Computed values

DFT (r2SCAN) gives Cr₂LiNaN₄ (I-4) a distance between the nearest chromium and nitrogen atoms of 1.77 angstrom, a distance between the nearest lithium and nitrogen atoms of 2.24 angstrom and a distance between the nearest sodium and nitrogen atoms of 2.34 angstrom.

DFT (r2SCAN) predicts that AlBa₅ (C2/m) has a C11 of 20.1 GPa, a C12 of 5.3 GPa, a C13 of 4.2 GPa, a C22 of 25.2 GPa, a C23 of 5.4 GPa and a C33 of 17.1 GPa.

DFT (r2SCAN) predicts that AgPaSbN (P4/nmm) has an imaginary part of the dielectric constant due to interband transitions at 3 eV of 10 and an imaginary part of the dielectric constant due to interband transitions at 5 eV of 8.6.

r2SCAN+rVV10 gives CsAg2Sc3Te6 (C2/m) a mean atomic volume of 31.0 Å³ per atom.

DFT (r2SCAN) gives Rh₅Sc₂Ge (Pbam) a reflectance at 450 nm of 57 %, a reflectance at 550 nm of 54 %, a reflectance at 633 nm of 52 % and a reflectance at 650 nm of 52 %.

r2SCAN+U gives MnInB₂O₆ (P-1) a C44 of 71.1 GPa, a C55 of 70.3 GPa, a C66 of 99.1 GPa, a C14 of -31.4 GPa, a C15 of -19.6 GPa and a C16 of 21.2 GPa.

DFT (r2SCAN) gives AgSn₄P₆O₂₄ (P-1) a C24 of -6.6 GPa, a C25 of -9.1 GPa, a C26 of -2.2 GPa, a C34 of 4.3 GPa, a C35 of -6.0 GPa and a C36 of -7.6 GPa.

DFT (r2SCAN) gives Ba3LaRuIrO9 (P63mc) a 5p orbital population per Ba atom (occupied states) of 5.9, a barycentre of the filled part of the Ba 5p band referenced to the valence band edge E_v of -12.51 eV, a 5d orbital population per La atom (occupied states) of 1.3, a barycentre of the filled part of the La 5d band referenced to the valence band edge E_v of -3.76 eV, a 4f orbital population per La atom (occupied states) of 0.3 and a barycentre of the filled part of the La 4f band referenced to the valence band edge E_v of -2.89 eV.